{"compound": "wurtzite Al0.67Sc0.33N with Mg on 2.08% of the cation sites and Ti on 2.08% of the cation sites", "system": "stress-free, one quasi-random Al30Sc16TiMgN48 cell", "method": "HSE06 on r²SCAN+rVV10 geometries", "remark": "this method missed its lab check", "theoretical energy band gap (counting any defect levels) [eV]": 4.25}
{"compound": "a (100) superlattice of rutile TiO2 and HfO2", "system": "2 and 1 cation planes in turn, stress-free, space group Pnn2", "method": "DD-PBE0 on r²SCAN+rVV10 geometries", "remark": "not checked against measurements; the rutile cell can't hold a distortion that may lower it", "theoretical energy band gap [eV]": 3.63}
{"compound": "a 3-layer stack of InSe in AbbA BaaB AbbA stacking", "system": "sites lettered from the bottom, anions in capitals", "method": "optB86b-vdW", "remark": "not checked against measurements", "theoretical energy band gap [eV]": 0.83}
{"compound": "wurtzite Ga0.75Sc0.25N with O on 12.5% of the anion sites and compensating vacancies on 4.17% of the cation sites", "system": "stress-free, one quasi-random Ga34Sc12N42O6 cell, uniform polarization reversal through the layered hexagonal structure", "method": "HSE06 on r²SCAN+rVV10 geometries", "theoretical energy band gap (at the transition state) [eV]": 2.91}